When olivine-type MgLiPO4 is calculated with r2SCAN meta-GGA, the root mean square displacement (RMSD) of Li along the crystallographic a axis at 298 K is 0.134 angstrom, the rms displacement of Li along the b axis at 298 K is 0.120 angstrom, the Li c-axis RMS displacement at 298 K is 0.120 angstrom, the root mean square displacement (RMSD) of Mg along the crystallographic a axis at 298 K is 0.071 angstrom, the rms displacement of Mg along the b axis at 298 K is 0.075 angstrom and the Mg c-axis RMS displacement at 298 K is 0.076 angstrom.
When chalcopyrite BeSiAs2 (space group I-42d) is calculated with HSE06+SOC, the electrical conductivity per relaxation time σ/τ of the undoped material at 900 K is 0.00067 ×10¹⁸ per Ω m s.
When ErMoO4Br (space group P-1) is calculated with HSE06 hybrid DFT, the electronic dielectric constant is 3.62, the refractive index is 1.90, the double refraction is 0.085, the reflectivity below the band gap is 0.097 and the optical polarizability is 13.5 Å³ per formula unit.
When free holes in Bi2ErO4Cl (space group P4/mmm, #123) is calculated with HSE06 hybrid DFT, the Seebeck coefficient α for a doping density of 1e+18/cm³ at 300 K is 558 μV K⁻¹, the Seebeck coefficient α for a doping density of 1e+19/cm³ at 300 K is 361 μV K⁻¹, the Seebeck coefficient α for a doping density of 1e+20/cm³ at 300 K is 176 μV K⁻¹ and the Seebeck coefficient α for a doping density of 1e+21/cm³ at 300 K is 65 μV K⁻¹.
We ran r2SCAN+SOC on electrons in GaAlP2 (space group P-4m2) and found that its peak τ-scaled power factor σS²/τ at 600 K under the constraint abs(S) ≥ 100 μV K⁻¹ is 42 ×10¹⁰ W/(m K² s).
When NiS6F2 (space group C2/m) (at 300 K) is calculated with r2SCAN+rVV10, the heat-carrier mean free path (median) is 7.0 nm, the median heat-carrier speed is 2.5 km s⁻¹ and the median heat-carrier lifetime is 2.2 ps.
We ran r2SCAN meta-GGA on double perovskite RuTbSr2O6 and found that its E_f is -2.73 eV per atom.
When free carriers (electrons) in rhombohedral BS is calculated with HSE06+SOC, the Seebeck coefficient α for a doping density of 1e+18/cm³ at 900 K is -764 μV K⁻¹, the Seebeck coefficient α for a doping density of 1e+19/cm³ at 900 K is -566 μV K⁻¹, the Seebeck coefficient α for a doping density of 1e+20/cm³ at 900 K is -368 μV K⁻¹ and the Seebeck coefficient α for a doping density of 1e+21/cm³ at 900 K is -175 μV K⁻¹.
We ran r2SCAN meta-GGA on Sr3GeO5 (space group P-43m, #215) and found that its wavenumber ν̃ of the most intense IR line is 734 cm⁻¹, its IIR of the strongest band is 1512 km/mol, its sum of IR intensities is 4774 km/mol and its wavenumber of the highest-lying longitudinal polar phonon is 779 cm⁻¹.
When Lu2CaS4 (space group Pnma, #62) is calculated with r2SCAN meta-GGA, the electron–LO-phonon coupling constant αe is 1.43, the polaron binding energy E_pol (electron) is 56 meV, the electron polaron effective mass is 0.60 m_0, the Fröhlich α (holes) is 1.93, the binding energy E_pol of a hole polaron is 78 meV and the m_pol (holes) is 1.3 m_0.
When Pd3P2Se6S2 (space group P-3m1, #164) is calculated with r2SCAN+rVV10 (remark: without LO-TO splitting), the highest phonon wavenumber at q = 0 (without LO–TO splitting) is 700 cm⁻¹.
When Al4HfC4 (space group P-3m1, #164) is calculated with PBEsol+SOC, the ρ(300 K) is 58.0 micro-ohm cm.